Calculated properties

Task: estimate the r²SCAN result for a Be substitutional on Ga adjacent to a B substitutional on Ga in wurtzite gallium mononitride (P6₃mc) (μ_tot(q = 0) = 1 μB, μ_tot(q = -1) = 0 μB) (remark: the pair isn't bound at some charges).
Answer: mass-weighted displacement ΔQ between charge states 0 and -1 2.57 amu^½ Å and maximum ionic displacement between the 0 and -1 charge states 0.46 angstrom

Q: What does HSE give for a missing O atom adjacent to a Ga substitutional on Hf in hafnium zirconate (Pc) (2Hf+1Zr-coordinated O site (mean 2.11 Å), net spin polarization 1 μB in the +2 charge state and 0 μB in the +1 charge state)?
A: The mass-weighted displacement ΔQ between charge states +2 and +1 is 3.38 amu^½ Å and the maximum ionic displacement between the +2 and +1 charge states is 0.27 angstrom.

Q: What does HISS give for a Pd substitutional on Zr in m-zirconium(IV) oxide (μ_tot(q = 0) = 0 μB, μ_tot(q = -1) = 1 μB)?
A: The mass-weighted displacement ΔQ between charge states 0 and -1 is 2.02 amu^½ Å and the maximum ionic displacement between the 0 and -1 charge states is 0.25 angstrom.

Q: What does HSE give for a Co substitutional on Al in alpha-aluminum(III) oxide (R3̄c) (μ_tot(q = -1) = 3 μB, μ_tot(q = -2) = 2 μB)?
A: The mass-weighted displacement ΔQ between charge states -1 and -2 is 1.10 amu^½ Å and the maximum ionic displacement between the -1 and -2 charge states is 0.07 angstrom.

Task: estimate the DD-r2SCAN result for an interstitial Cu atom adjacent to a Sc substitutional on Hf in baddeleyite-type hafnium(IV) oxide (μ_tot(q = -1) = 1 μB, μ_tot(q = -2) = 0 μB) (remark: one charge is never the lowest (negative U)).
Answer: mass-weighted displacement ΔQ between charge states -1 and -2 2.52 amu^½ Å and maximum ionic displacement between the -1 and -2 charge states 0.14 angstrom

Q: What does DD-r2SCAN give for Ca on Sn's site in rutile SnO2 (P42/mnm) (net spin 1 μB at charge -1 and 0 μB at charge -2)?
A: The mass-weighted displacement ΔQ between charge states -1 and -2 is 3.14 amu^½ Å and the maximum ionic displacement between the -1 and -2 charge states is 0.16 angstrom.

Q: What does r²SCAN give for a Te substitutional on O in wurtzite zinc monoxide (total magnetization (μB): 0 for q = +4, 1 for q = +3, metastable minimum for q = +3) (remark: the same atoms are lower as another defect; one charge is never the lowest (negative U); an unsure charge correction; one charge would lose its carrier to a band)?
A: The mass-weighted displacement ΔQ between charge states +4 and +3 is 8.53 amu^½ Å and the maximum ionic displacement between the +4 and +3 charge states is 0.81 angstrom.

Q: What does DD-r2SCAN give for an interstitial H atom adjacent to a missing Ga atom in β-gallium sesquioxide (4-fold O-coordinated Ga site, mean distance 1.84 Å, total magnetic moment 1 μB for q = +1 and 2 μB for q = 0, metastable configuration for q = +1) (remark: may be a broken-symmetry spin state; one charge is never the lowest (negative U); the spin is unsure)?
A: The mass-weighted displacement ΔQ between charge states +1 and 0 is 2.52 amu^½ Å and the maximum ionic displacement between the +1 and 0 charge states is 0.19 angstrom.